First-principles data

* thallium zinc tin sulfide (Tl2ZnSnS4) (C2/m, monoclinic): PBE mean Sn-site bond distance (CN = 6) 2.603 Å